Formula; Symmetry; Case; Method; Volume [Å³/atom]
Al8 As5 P3; R3m, no. 160; -; RPBE; 23.2
Hg1 Pb2 Sn2 Te5; P4mm, no. 99; +1% biaxial strain in the (001) plane; DFT-PBEsol; 31.0
Ge2 O6 Ti1; C222, no. 21; at 5 GPa; rigid-ion Morse (force field); 17.0
Cu3 O2 Se1; P-6m2, no. 187; -; SevenNet-l3i5 (machine-learned potential); 13.8